Computed values

We ran r²SCAN+SOC on substitutional vanadium on the tungsten site in tetragonal TaWGeSi3 (No. 99) (1 of 4 replaced) and found that its density of states within about 0.4 eV of the Fermi level is 0.248 states/eV per atom.
We ran GAM on tetragonal MgHfZn2 (No. 123) and found that its density of states within about 0.4 eV of the Fermi level is 0.391 states/eV per atom.